First-principles data

r2SCAN run on hafnium niobium tin carbide HfNbSnC in P-3m1, trigonal (remark: metallic, and in good metals electrons carry most of the heat) finished: carrier thermal conductivity at 300 K according to the Wiedemann–Franz law = 37 W m-1 K-1, Pugh ratio (K/G) = 1.67, longitudinal acoustic velocity = 5.34 km/s, v_t = 3.08 km/s, average sound velocity = 3.42 km/s, Debye characteristic temperature = 399 K, lower limit of lattice thermal conductivity = 0.98 W m-1 K-1
r²SCAN+rVV10 run on potassium strontium cerium selenide K2SrCeSe4 in P2/m, monoclinic finished: NN Ce–Se separation = 2.83 angstrom, NN Sr–Se separation = 3.07 angstrom, NN K–Se separation = 3.23 angstrom
r2SCAN run on Li-Cd-Pb compound Li6CdPb in R-3m, rhombohedral finished: volume = 18.4 Å³ per atom
r²SCAN+U run on Li4NiSbO6 in C2 finished: enthalpy of formation = -1.91 eV atom⁻¹
r2SCAN run on Mg-Co-Al compound Mg2Co2Al in Immm, orthorhombic finished: Co quadrupolar coupling constant C_Q (absolute value) = 31.1 MHz, highest NQR transition frequency for Co = 6.47 MHz, EFG V_zz (Al) = 5.15 ×10²¹ V/m², aluminum electric field gradient (EFG) asymmetry parameter = 0.71, Al quadrupolar coupling constant C_Q (absolute value) = 18.3 MHz, highest NQR transition frequency for Al = 5.07 MHz
r²SCAN shifted to the HSE06 gap run on Cs5IO6 in C2/m, monoclinic finished: long-wavelength index of refraction = 1.78, high-frequency dielectric constant = 3.17, refractive index n (λ = 589 nm) = 1.81, birefringence Δn at long wavelengths = 0.024, Δn(589 nm) = 0.028, V_d = 34
r²SCAN+rVV10 run on SbBO3 in P-1, triclinic finished: energy above the convex hull = 54 meV atom⁻¹, cohesive energy E_c = 5.51 eV atom⁻¹, mass density = 4.62 g/cm^3, ΔE_f with SOC = -1.969 eV atom⁻¹
r2SCAN run on Zr-Pd-Bi compound ZrPd9Bi2 in P4/mmm, tetragonal finished: Zr 4d orbital occupancy per atom = 2.7, E_F-referenced center of mass of the occupied Zr 4d partial DOS = -3.44 eV, Pd 4d orbital occupancy per atom = 9.3, E_F-referenced center of mass of the occupied Pd 4d partial DOS = -3.10 eV, Bi 6s orbital occupancy per atom = 1.7, E_F-referenced center of mass of the occupied Bi 6s partial DOS = -11.52 eV
r²SCAN+rVV10 run on cesium rubidium sodium arsenide CsRbNaAs in P63mc, hexagonal finished: enthalpy of formation = -0.48 eV atom⁻¹
r²SCAN with spin–orbit coupling run on thallium mercury fluoride Tl4HgF4 in I4/m, tetragonal finished: energy separation of the spin-split valence bands = 0.00 meV, valence-band spin-splitting strength α_v = 0.00 eV Å, spin splitting Δ_CB = 0.00 meV, k-linear conduction-band spin-splitting coefficient = 0.00 eV Å
r2SCAN run on Ca-Rh-Ag compound Ca5Rh2Ag in I4/mcm, tetragonal finished: reflectivity (450 nm) = 52 %, reflectivity (550 nm) = 54 %, reflectivity (633 nm) = 54 %, reflectivity (650 nm) = 54 %
r2SCAN run on La-Ru-In compound La4Ru2In in P1, triclinic, ruthenium-99 Mössbauer spectra finished: mean IS (vs. metallic Ru) = -0.03 mm/s
r²SCAN+rVV10 run on Na6CdBr2Cl6 in Fm-3m, cubic finished: average QTAIM atomic volume of Na = 9.2 Å3, average QTAIM atomic volume of Cd = 15.9 Å3, average QTAIM atomic volume of Br = 39.5 Å3, average QTAIM atomic volume of Cl = 34.6 Å3
r2SCAN run on promethium terbium sulfide PmTbS3 in Pnma, orthorhombic finished: NN Tb–S separation = 2.75 angstrom, NN Pm–S separation = 2.80 angstrom
r2SCAN run on Ba-Sr-Pd compound Ba2Sr3Pd2 in C2/m, monoclinic finished: average Bader charge of Ba = 0.79 e, average Bader charge of Sr = 0.85 e, average Bader charge of Pd = -2.06 e
r2SCAN run on Y-Au-Zn compound YAu6Zn6 in Immm, orthorhombic finished: interband ε_2 at 0.5 eV = 151, interband ε_2 at 0.75 eV = 97, interband ε_2 at 1 eV = 54, interband ε_2 at 1.25 eV = 36, interband ε_2 at 1.5 eV = 23, interband ε_2 at 2 eV = 18